uklonskovite (NaMg(SO₄)F·2H₂O) by strained cells' levels (r2SCAN, without spin-orbit coupling) → holes' deformation potential 1.7 eV
In₃Rh₂ (space group No. 164) by r²SCAN → shear modulus 47 GPa, Young's modulus 126 GPa
BaZnOTe (space group P3m1) by r²SCAN → density 5.60 g/cm³, energy above competing phases 51 meV/atom, cohesive energy 3.98 eV/atom
Ti₃GeO (space group No. 63), (1 3 0) face by r²SCAN → work function 3.88 eV